low-density non-crystalline InGaZnO4 (mass density 5.53 g/cm³), Zn atom (bonded to 5 O at 1.91 to 2.41 Å), no defects, quench #1
functional: HSE06 on r2SCAN geometries
remark: such values missed their lab check; a learned potential made the glass
⁶⁷Zn quadrupole coupling C_Q (eQV_zz/h): -19.6 MHz